crystal & symmetry & system & theory & result \\
\hline
Sc$_{4}$Zr$_{2}$Al$_{2}$SiC & I4/mmm, No. 139 & - & GAM & electronic DOS in a window of about ±0.4 eV centered on the Fermi energy 0.468 states/eV per atom; G$_{H}$ 70.42 GPa; Hill Young's modulus E$_{H}$ 171.7 GPa; VRH Poisson's ratio 0.219; speed of sound (longitudinal, polycrystalline) 7.223 km s⁻¹; transverse acoustic velocity v$_{T}$ in polycrystalline form 4.333 km s⁻¹ \\
lanthanum yttrium ruthenium silicide (LaYRu$_{2}$Si$_{2}$) & P4mm, No. 99 & Zr$_\text{Y}$, substituted fraction x = 1/4 & DFT-r2SCAN & electronic DOS in a window of about ±0.4 eV centered on the Fermi energy 0.600 states/eV per atom \\
W$_{6}$Si$_{3}$C$_{2}$N & P2, No. 3 & - & LAK & electronic DOS in a window of about ±0.4 eV centered on the Fermi energy 0.420 states/eV per atom \\
Ti$_{4}$GaGeN$_{2}$ & P$\bar{6}$m2, No. 187 & Pb$_\text{Ga}$, substituted fraction x = 1/4 & r2SCAN+rVV10+SOC & electronic DOS in a window of about ±0.4 eV centered on the Fermi energy 0.499 states/eV per atom \\
niobium(II) oxide & Pm$\bar{3}$m, No. 221 & Mg$_\text{Nb}$, substituted fraction x = 1/12 & DFT-PBEsol & electronic DOS in a window of about ±0.4 eV centered on the Fermi energy 0.372 states/eV per atom \\
lanthanum cobalt palladium carbide (La$_{2}$CoPdC) & P4/mmm, No. 123 & neutral V$_\text{La}$, 30-site supercell & SOGGA & electronic DOS in a window of about ±0.4 eV centered on the Fermi energy 0.570 states/eV per atom \\
magnesium copper germanide (Mg$_{2}$Cu$_{3}$Ge) & R$\bar{3}$m, No. 166 & Al$_\text{Ge}$, substituted fraction x = 1/4 & DFT-PBEsol & electronic DOS in a window of about ±0.4 eV centered on the Fermi energy 0.258 states/eV per atom \\
SrRu$_{2}$GeAs & I4mm, No. 107 & Fe$_\text{Ru}$, substituted fraction x = 1/10 & DFT-HSE06 & electronic DOS in a window of about ±0.4 eV centered on the Fermi energy 0.352 states/eV per atom \\